Computed values

Within r²SCAN+rVV10, Cl6 Ir1 Ni1 (space group P-31c) is found to have a sliding energy barrier of 1.67 meV/Å^2.
Fe1 Pr2 Ru1 Si2 (space group P-4m2) was studied in r2SCAN (remark: 4f moments left out), where its site magnetic moment (max.) equals 2.19 μB, its volume magnetization μ<sub>0M</sub> equals 0.00 T, its spin polarization ratio at the Fermi energy (absolute value) equals 0.00 % and its magnetic energy difference ΔE = E<sub>other</sub> − E<sub>FM</sub> (lowest-energy other order) equals -68 meV per magnetic atom.
Within the study of a defect in HSE06 (with r²SCAN's lattice and size correction), indium substituting for strontium in K4 O12 Sr1 U3 (space group Im-3m) is found to have an E<sub>C</sub> − E<sub>D</sub> (HSE06) of 1.54 eV and a deepest defect transition level measured from the nearer of the VBM and CBM (HSE06) of 1.54 eV.
Within HSE06, Au2 Ge1 O3 (space group P2<sub>1</sub>2<sub>1</sub>2<sub>1</sub>) is found to have a theoretical minimum direct band gap of 1.68 eV and a theoretical band gap including spin-orbit coupling of 1.57 eV.
Within r²SCAN+U, La15Cu16ScO48 (space group R3) is found to have an E<sub>f</sub> of -2.25 eV per atom.
Cs2 O4 W1 (space group C2/m) was studied in r²SCAN+rVV10, where its B<sub>0</sub> equals 26 GPa.
Within r²SCAN+rVV10, Ag1 In1 Se1 Te1 (space group Cc) is found to have an ionisation energy of a hydrogen-like donor of 5.8 meV, an orbit radius of a donor electron in the hydrogenic model of 103.1 Å and an effective static dielectric constant seen by a point charge of 12.0.
Within the study of a defect (r²SCAN, against HSE06's band edges), Ni on Sn's site in Al2SnO5 (space group Cmcm) is found to have a mid-gap defect formation energy in the most favourable chemical-potential limit of 1.20 eV.
Within r2SCAN, O6 Rh2 U1 (space group P4<sub>2</sub>/mnm) is found to have a density of 8.43 g/cc, a signed distance to the hull of all other phases (positive above) of -43 meV per atom and an E<sub>coh</sub> of 5.70 eV per atom.
an Al2 Ge1 Mg1 N4(110) slab (space group Pmn2<sub>1</sub>) was studied in r2SCAN, where its ionization energy (IE) calculated with a semilocal XC functional equals 5.56 eV and its semilocal EA equals 1.49 eV.
Within r2SCAN, Sc2BiTe (space group R-3m) is found to have an E<sub>surf</sub> for the lowest-energy termination of the most easily formed face of 0.43 J/m² and a work function of the most stable termination of the lowest-energy surface of 3.50 eV.
Within r2SCAN, Ga1 Si1 Ta3 (space group Pmc2<sub>1</sub>) is found to have a B<sub>0</sub> of 211 GPa.
Within r²SCAN+rVV10, CaNi2Zn3 (space group P6/mmm) is found to have an elastic shear modulus of 50 GPa and a Young's modulus of 130 GPa.
Within r2SCAN, a Fe1 Ga1(10-11) slab (space group P6/mmm) is found to have an electron work function of 4.08 eV.
As1 In3 Se6 (space group P2<sub>1</sub>/m) (no spin) was studied in r²SCAN+rVV10, where its density equals 5.91 g/cc and its E<sub>coh</sub> equals 3.25 eV per atom.
Within r2SCAN, kyanite (Al2SiO5) (space group P-1) is found to have an E<sub>f</sub> of -3.21 eV per atom. Experimentally, Al2SiO5 (P-1) has a formation enthalpy of -2593.7 kJ/mol (kyanite, 298 K).